Simulation summary

Cs2Eu2AsSb in No. 99 was studied in SevenNet-0 (machine-learned potential) (remark: doubtful: it relaxed to a cell whose proportions differ from the given one's by over 8%; without LO-TO splitting), where its top zone-centre optical mode equals 125 1/cm.
Fe2Co3Pt2Ni in Pmm2 was studied in EAM (force field) (remark: without LO-TO splitting), where its top zone-centre optical mode equals 331 1/cm.
Within PET-OMat-S (machine-learned potential), InGa2Sb3 in Imm2 (remark: without LO-TO splitting) is found to have a top zone-centre optical mode of 201 1/cm.
Within DFT (LDA), TlAs2 in No. 191 (remark: without LO-TO splitting) is found to have a top zone-centre optical mode of 98 1/cm.
Ta4CoW5 in No. 123 was studied in DFT-PBEsol (remark: without LO-TO splitting), where its top zone-centre optical mode equals 223 1/cm.
Within DFT-PBEsol, Sr2RuAgZn6 in No. 12 (remark: without LO-TO splitting) is found to have a top zone-centre optical mode of 309 1/cm.
Within SG4, MgHfBi in No. 129 (remark: without LO-TO splitting) is found to have a top zone-centre optical mode of 232 1/cm.
RhAg3Pd2 in No. 123 was studied in MACE-MPA-0 (machine-learned potential) (remark: without LO-TO splitting), where its top zone-centre optical mode equals 168 1/cm.
Within SevenNet-l3i5 (machine-learned potential), GdLi2Au3 in No. 123 (remark: without LO-TO splitting) is found to have a top zone-centre optical mode of 349 1/cm.
Zn8SeS3Te4 in No. 5 was studied in PET-OMat-S (machine-learned potential) (remark: without LO-TO splitting), where its top zone-centre optical mode equals 274 1/cm.
Within MACE-MPA-0 (machine-learned potential), In2Ge2Te7 in C2/m (remark: without LO-TO splitting) is found to have a top zone-centre optical mode of 178 1/cm.
Within PET-MAD-S 1.6 (machine-learned potential), InAl3SbAs3 in No. 156 (remark: without LO-TO splitting) is found to have a top zone-centre optical mode of 374 1/cm.